compound, space group, system, method, remark, result
InCuAsCl, -, two-dimensional (2D) nanosheet, RPBE, doubtful, work function 4.43 eV
NbMoTe4, -, sheet, PBEsol, -, mean distance to the nearest neighbour 2.722 Å; height between the outermost atoms 3.812 Å; lattice constant a 3.524 Å; lattice constant b 6.088 Å; mean distance from the Te site to its 3 nearest neighbours 2.744 Å
BiLaNaI, P4/mmm, -, PET-OMat-S (machine-learned potential), -, bulk modulus 31 GPa
Al2B4N5P, P3m1, -, PBE+D3(BJ), "doubtful: the k-mesh, or the interpolation on it, may be too coarse", density of states within about 0.4 eV of the Fermi level 0.166 states/eV per atom